First-principles data

## gas-phase dissociative ionization e⁻ + MoCpF2 → MoF2⁺ + Cp + 2 e⁻
r²SCAN-D4//ωB97X-D3(BJ) results
remark: not checked against measurements; a ground state's spin is unsure
thermochemical threshold E_th(0 K): 12.34 eV

## the gas-phase ion-pair formation e⁻ + GeMe2(NMe2) → GeMe2⁺ + NMe2⁻ + e⁻
PBE0-D3(BJ)//ωB97X-D3(BJ) results
remark: not checked against measurements
thermochemical threshold E_th(0 K): 9.37 eV

## gas-phase dissociative electron attachment e⁻ + AsMe2Ph → AsMe2⁻ + Ph
PBE0-D3(BJ)//ωB97X-D3(BJ) results
remark: not checked against measurements
thermochemical threshold E_th(0 K): 2.56 eV

## gas-phase dissociative ionization e⁻ + Mo(tBu)F5 → Mo(tBu)F4 + F⁺ + 2 e⁻
B2GP-PLYP-D3(BJ)//ωB97X-D3(BJ) results
remark: not checked against measurements
thermochemical threshold E_th(0 K): 20.69 eV